Ti₇Al (Fm3̄m) by DFT-LDA → average DOS within approximately ±0.4 eV of the Fermi level 1.411 states/eV per atom
rocksalt NpAs, arsenic-site phosphorus (PAs), 1 in every 16 substituted by DFT (PBEsol) → cell length a 5.709 angstrom, mean dopant–neighbour distance over the 6 closest atoms 2.808 angstrom, ΔV_atom/V_atom -0.605 %